{"formula": "CuCl2", "sg": "C2/c", "xc": "r2SCAN", "heat of formation [eV per atom]": -0.72, "experiment": "CuCl2 (C2/m): formation enthalpy -220.1 kJ/mol, or -0.7604 eV/atom (298 K)"}